Simulation summary

When RbK2VBr6 (R3) is calculated with r2SCAN+U+rVV10, the shortest V–Br bond length is 2.56 angstrom, the shortest K–Br bond length is 3.22 angstrom and the shortest Rb–Br bond length is 3.24 angstrom.
When Ag<sub>2</sub>Ta<sub>2</sub>O<sub>3</sub>F<sub>6</sub> (P2<sub>1</sub>2<sub>1</sub>2<sub>1</sub>) is calculated with r2SCAN, the shortest Ta–O bond length is 1.89 angstrom, the shortest Ta–F bond length is 1.94 angstrom and the shortest Ag–F bond length is 2.35 angstrom.
We ran r2SCAN+rVV10 on (NHXeSF<sub>5</sub>)(AsF<sub>6</sub>) (P-1) and found that its shortest N–H bond length is 1.03 angstrom, its shortest S–F bond length is 1.57 angstrom, its shortest As–F bond length is 1.72 angstrom and its shortest N–Xe bond length is 2.07 angstrom.
When AgCu<sub>2</sub>TiS<sub>4</sub> (I-42m) is calculated with r2SCAN, the shortest Ti–S bond length is 2.28 angstrom, the shortest Cu–S bond length is 2.29 angstrom and the shortest Ag–S bond length is 2.51 angstrom.
When CsC8 (P6/mmm) is calculated with r2SCAN, the shortest C–C distance is 1.43 angstrom and the shortest Cs–C bond length is 3.34 angstrom.
When Rb<sub>2</sub>CeCuCl<sub>8</sub> (P-1) is calculated with r2SCAN+U+rVV10, the shortest Cu–Cl bond length is 2.21 angstrom, the shortest Ce–Cl bond length is 2.59 angstrom and the shortest Rb–Cl bond length is 3.20 angstrom.
When LaAgSbO (P4/nmm) is calculated with r2SCAN, the shortest La–O bond length is 2.39 angstrom and the shortest Ag–Sb bond length is 2.83 angstrom.
When Rh<sub>3</sub>BiTe (Pmc2<sub>1</sub>) is calculated with r2SCAN, the shortest Rh–Te bond length is 2.51 angstrom and the shortest Rh–Bi bond length is 2.60 angstrom.
We ran r2SCAN on BiPdIrO6 (P42nm) and found that its shortest Ir–O bond length is 1.93 angstrom, its shortest Pd–O bond length is 2.04 angstrom and its shortest Bi–O bond length is 2.15 angstrom.
When Sc<sub>4</sub>InSnC<sub>2</sub> (P-6m2) is calculated with r2SCAN, the shortest Sc–C bond length is 2.28 angstrom, the shortest Sc–Sn bond length is 3.17 angstrom and the shortest Sc–In bond length is 3.22 angstrom.
When FePd<sub>5</sub>Pt<sub>6</sub> (Immm) is calculated with r2SCAN, the shortest Pd–Pt bond length is 2.70 angstrom, the shortest Fe–Pt bond length is 2.71 angstrom and the shortest Pd–Pd distance is 2.73 angstrom.
We ran r2SCAN on La<sub>5</sub>In<sub>2</sub>Sb (I4/mcm) and found that its shortest In–In distance is 3.19 angstrom, its shortest La–In bond length is 3.29 angstrom and its shortest La–Sb bond length is 3.37 angstrom.
We ran r2SCAN on eta-W<sub>4</sub>Co<sub>2</sub>C and found that its shortest W–C bond length is 2.12 angstrom and its shortest W–Co bond length is 2.42 angstrom.
When RhIrZn<sub>6</sub> (Pmm2) is calculated with r2SCAN, the shortest Zn–Zn distance is 2.58 angstrom, the shortest Ir–Zn bond length is 2.60 angstrom and the shortest Rh–Zn bond length is 2.61 angstrom.
When Mg<sub>4</sub>Au<sub>2</sub>Ge (R-3m) is calculated with r2SCAN, the shortest Mg–Au bond length is 2.72 angstrom and the shortest Mg–Ge bond length is 2.82 angstrom.
When CuFeCr<sub>2</sub>O<sub>7</sub> (P1) is calculated with r2SCAN+U, the shortest Cr–O bond length is 1.65 angstrom, the shortest Fe–O bond length is 1.92 angstrom and the shortest Cu–O bond length is 1.93 angstrom.
When Zn2(O2)F4 (C2/m) is calculated with r2SCAN+rVV10, the shortest O–O distance is 1.21 angstrom and the shortest Zn–F bond length is 2.03 angstrom.
When FrLiMgSe<sub>2</sub> (I-4m2) is calculated with r2SCAN+rVV10, the shortest Li–Se bond length is 2.59 angstrom, the shortest Mg–Se bond length is 2.59 angstrom and the shortest Fr–Se bond length is 3.84 angstrom.
When Sr<sub>4</sub>Rh (Cmmm) is calculated with r2SCAN+rVV10, the shortest Sr–Rh bond length is 2.88 angstrom.
We ran r2SCAN+rVV10 on Mg<sub>2</sub>Al<sub>2</sub>S<sub>5</sub> (P-3m1) and found that its shortest Al–S bond length is 2.16 angstrom and its shortest Mg–S bond length is 2.53 angstrom.
We ran r2SCAN on NpRu<sub>2</sub>Si<sub>2</sub> (I4/mmm) and found that its shortest Ru–Si bond length is 2.38 angstrom and its shortest Np–Ru bond length is 3.19 angstrom.
When C18H14Cl2PdS2 (P-1) is calculated with r2SCAN+rVV10, the shortest C–H bond length is 1.08 angstrom, the shortest C–C distance is 1.39 angstrom, the shortest C–S bond length is 1.77 angstrom, the shortest Pd–S bond length is 2.26 angstrom and the shortest Pd–Cl bond length is 2.33 angstrom.
When Ca4Al (Ibam) is calculated with r2SCAN, the shortest Ca–Al bond length is 3.20 angstrom.
We ran r2SCAN on VPdB (Cmcm) and found that its shortest B–B distance is 1.73 angstrom, its shortest V–B bond length is 2.23 angstrom and its shortest Pd–B bond length is 2.30 angstrom.